Computed values

crystal, space group, case, theory, result, measured
monoclinic C2H6Zn, P2_1/c, at 4 GPa, HSE06+D3, lowest optical phonon at the zone centre (negative if imaginary) 67.06 cm⁻¹, -
orthorhombic Co5Ni, Cmmm, -, PBEsol, lowest optical phonon at the zone centre (negative if imaginary) 184.9 cm⁻¹, -
H-type lanthanum pyrosilicate, -, -0.75% uniaxial strain along [010], r2SCAN, lowest optical phonon at the zone centre (negative if imaginary) 51.38 cm⁻¹; mean electronic relative permittivity 3.465; long-wavelength refractive index (mean over directions) 1.861, "unstrained La2Si2O7 (phase not stated): refractive index = 1.752 (at 589 nm, least principal value)"
RbGaBr6, P1, -, PBEsol, lowest optical phonon at the zone centre (negative if imaginary) 17.60 cm⁻¹, -
monoclinic Hf2TeOH2Br2, Pm, -, SevenNet-l3i5+D3(BJ) (machine-learned potential), lowest optical phonon at the zone centre (negative if imaginary) 71.52 cm⁻¹, -
hexagonal erbium monophosphide, P6_3/mmc, -, PET-OMat-S (machine-learned potential), lowest optical phonon at the zone centre (negative if imaginary) 63.87 cm⁻¹, -
orthorhombic AgHgS, Ima2, -, MACE-MPA-0+D3(BJ) (machine-learned potential), lowest optical phonon at the zone centre (negative if imaginary) -37.97 cm⁻¹, -
monoclinic Ag7Ni, C2/m, -, PBEsol, lowest optical phonon at the zone centre (negative if imaginary) 62.50 cm⁻¹, -
tetragonal RuNiAl2, P4/mmm, -, PBEsol, lowest optical phonon at the zone centre (negative if imaginary) 166.7 cm⁻¹, -
orthorhombic Al5CoPd3Pt, Pmm2, -, MACE-MPA-0 (machine-learned potential), lowest optical phonon at the zone centre (negative if imaginary) 50.45 cm⁻¹, -
monoclinic OsFeP2, P2_1/m, -, PET-OMat-S (machine-learned potential), lowest optical phonon at the zone centre (negative if imaginary) 89.77 cm⁻¹, -
monoclinic C10H12N2, Cc, at 2 GPa, r²SCAN+D3(BJ), lowest optical phonon at the zone centre (negative if imaginary) 11.98 cm⁻¹, -
orthorhombic ordered ZnS0.2Te0.8, Imm2, -, PBEsol, lowest optical phonon at the zone centre (negative if imaginary) 42.23 cm⁻¹, -
trigonal Sr2TeI2, P-3m1, -, PET-OMat-S+D3(BJ) (machine-learned potential), lowest optical phonon at the zone centre (negative if imaginary) 45.73 cm⁻¹, -
hcp elemental cadmium, -, at 1.5 GPa, PBEsol, lowest optical phonon at the zone centre (negative if imaginary) 44.25 cm⁻¹, -
monoclinic C6H8N2, P2_1/c, -, rVV10, lowest optical phonon at the zone centre (negative if imaginary) 62.97 cm⁻¹, -
rhombohedral dibarium nitride, R-3m, -, rVV10, lowest optical phonon at the zone centre (negative if imaginary) 59.85 cm⁻¹, -
tetragonal Nb8Cd, I4/mmm, -, SevenNet-0 (machine-learned potential), lowest optical phonon at the zone centre (negative if imaginary) 44.45 cm⁻¹, -
Ga2In4AsSb5, Pmm2, -, PBEsol, lowest optical phonon at the zone centre (negative if imaginary) 32.61 cm⁻¹, -
trigonal BeCd5O6, P3m1, -, SevenNet-l3i5 (machine-learned potential), lowest optical phonon at the zone centre (negative if imaginary) -325.1 cm⁻¹, -
triclinic Co6PdPt3Ni4, P1, -, PET-OMat-S (machine-learned potential), lowest optical phonon at the zone centre (negative if imaginary) 80.50 cm⁻¹, -
tetragonal Ti2Ir4Ni2B, I4/mmm, -, MACE-MPA-0 (machine-learned potential), lowest optical phonon at the zone centre (negative if imaginary) 88.82 cm⁻¹, -
inverse perovskite Yb3AlC, -, -, SevenNet-0 (machine-learned potential), lowest optical phonon at the zone centre (negative if imaginary) 43.60 cm⁻¹, -
cubic CoRu2Sb, Fm-3m, -, r2SCAN, lowest optical phonon at the zone centre (negative if imaginary) 184.8 cm⁻¹, -
GaSbO4, C2/m, -, CHGNet 0.3.0+D3(BJ) (machine-learned potential), lowest optical phonon at the zone centre (negative if imaginary) 70.24 cm⁻¹, -
rhombohedral Ti7Rh6, R-3m, -, MACE-MPA-0 (machine-learned potential), lowest optical phonon at the zone centre (negative if imaginary) 54.66 cm⁻¹, -
orthorhombic ordered MgSb0.5As1.5, Cmc2_1, -, PBEsol, lowest optical phonon at the zone centre (negative if imaginary) 32.82 cm⁻¹, -
trigonal Hf2FeCu3Al2, P3m1, -, PET-OMat-S (machine-learned potential), lowest optical phonon at the zone centre (negative if imaginary) 91.71 cm⁻¹, -
hexagonal lutecium, P6_3/mmc, -1.5% uniaxial strain along [11-20], HSE06, lowest optical phonon at the zone centre (negative if imaginary) 63.26 cm⁻¹, -
orthorhombic ordered In0.75Ga0.25P0.75Sb0.25, Amm2, -, HSE06, lowest optical phonon at the zone centre (negative if imaginary) 52.67 cm⁻¹, -
monoclinic C20H8Cl4N2, P2_1/c, at 4 GPa, r²SCAN+D3(BJ), lowest optical phonon at the zone centre (negative if imaginary) 38.08 cm⁻¹, -
trigonal W3Cr3C2N4, P3m1, -, MACE-MPA-0 (machine-learned potential), lowest optical phonon at the zone centre (negative if imaginary) -138.1 cm⁻¹, -